According to ωB97M-V/SMD//B3LYP-D4 with 12 explicit outer waters plus a DLPNO-CCSD(T) correction found without them, the reaction [WO2(C2H4O2)(OH)2(H2O)](aq) ⇌ [WO2(C2H3O2)(OH)2(H2O)]⁻(aq) + H⁺(aq) (ligand, in any protonation state: acetate) (remark: the same calculation in ωB97M-V/SMD missed its lab check; the method's mean absolute error on like measurements is 1.9 log units) has a −log K_a at 25 °C of 1.4.
At the r2SCAN-D4/SMD//B3LYP-D4 with no outer waters and a literature proton hydration energy level, the reaction [Cu(C2H3N3)(H2O)5]²⁺ ⇌ [Cu(C2H2N3)(H2O)5]⁺ + H⁺ in aqueous solution (ligand, in any protonation state: 1,2,4-triazole) (remark: the same calculation in ωB97M-V/SMD missed its lab check; the method's mean absolute error on like measurements is 4.0 log units) shows a −log K_a at 25 °C of 4.7.
According to ωB97M-V/SMD//B3LYP-D4 with no outer waters and a literature proton hydration energy, the dissociation step [VOCl(OH)(H2O)3]⁺ = [VO2Cl(H2O)3] + H⁺ (aqueous) (remark: this method missed its lab check; the method's mean absolute error on like measurements is 4.1 log units) has a −log K_a at 25 °C of -8.0 and a standard molar Gibbs energy of reaction at 25 °C of -45.7 kJ/mol.
At the ωB97M-V/SMD//B3LYP-D4 with 12 explicit outer waters level, the reaction [InCl(H2O)5]²⁺ ⇌ [InCl(OH)(H2O)4]⁺ + H⁺ in aqueous solution (remark: this method missed its lab check; the method's mean absolute error on like measurements is 1.6 log units) shows a −log K_a at 25 °C of 3.9 and a standard molar Gibbs energy of reaction at 25 °C of 22.0 kJ/mol.
At the PBE0-D3(BJ)/SMD//B3LYP-D4 with 12 explicit outer waters level, the reaction [MoO2(H2O)4]²⁺ ⇌ [MoO2(OH)(H2O)3]⁺ + H⁺ in aqueous solution (remark: the same calculation in ωB97M-V/SMD missed its lab check; the method's mean absolute error on like measurements is 2.2 log units) shows a −log K_a at 25 °C of -3.6.
At the LC-ωPBE-D3(BJ)/SMD//B3LYP-D4 with no outer waters and a literature proton hydration energy level, the loss of H⁺ and H2O from [Ni(C2H7O7P2)(H2O)5]⁺ to give [Ni(C2H6O7P2)(H2O)4] in water (ligand, in any protonation state: 1-hydroxyethane-1,1-diphosphonate) (remark: the same calculation in ωB97M-V/SMD missed its lab check; the method's mean absolute error on like measurements is 4.1 log units) shows a −log K_a at 25 °C of -3.8.
According to r2SCAN-D4/SMD//B3LYP-D4 with 12 explicit outer waters, the dissociation step [FeCl(H2O)5]⁺ = [FeCl(OH)(H2O)4] + H⁺ (aqueous) (remark: the same calculation in ωB97M-V/SMD missed its lab check; the method's mean absolute error on like measurements is 2.6 log units) has a −log K_a at 25 °C of 5.7.
At the LC-ωPBE-D3(BJ)/SMD//B3LYP-D4 with no outer waters and a literature proton hydration energy level, the dissociation equilibrium [Al(OH)(H2O)5]²⁺ ⇄ H⁺ + [Al(OH)2(H2O)3]⁺ + H2O in aqueous medium (remark: the same calculation in ωB97M-V/SMD missed its lab check; the method's mean absolute error on like measurements is 4.1 log units) shows a −log K_a at 25 °C of 1.3.